Computed values

| crystal | system | theory | remark | result |
|---|---|---|---|---|
| saddle-point configuration for an inward H hop at the Rh(110) surface | 1.6 H atoms per nm², between the lowest-energy site up to 2.15 Å below the surface and the lowest-energy site 2.15–4.3 Å below it | rev-vdW-DF2 | - | vertical offset of H above the highest atoms of the clean substrate -3.03 Å; shortest H–Rh distance 1.68 Å; Bader effective charge of H -0.10 e |
| hydroxylated wurtzite ZnO(0001) (5.6 bridging OH/nm²) | surface O atom (bonded to H and 2 Zn; 0.2 Å above the adsorbate-free surface's top heavy atom) beside the adsorbed product of the step O-GaEt2* + H2O → O-GaEt(OH)* + C2H6 (earlier: GaEt3 binds at O-H and loses Et as C2H6), 0.92 nm⁻² coverage | HSE06 ΔSCF on r2SCAN+rVV10 geometries | its lab check passed, but had no case like this; the slab has an unscreened polarization field; the slab's own field lowers the top's lines by roughly 0.2 eV against the substrate's; the product may have lower forms | oxygen 1s ionisation energy referred to the adsorbate-free surface's vacuum level after calibration against a single measured line 534.47 eV; ΔBE(O 1s) vs. the substrate peak 1.35 eV |